1. cubic zinc-blende GaN with 12.5% of the cations substituted by Mg and 12.5% by Zr, stress-free, Ga$_{36}$Mg$_{6}$Zr$_{6}$N$_{48}$ SQS supercell, one configuration: HSE06 on r2SCAN+rVV10 geometries (remark: this method missed its lab check) computed band gap (counting any defect levels) 2.98 eV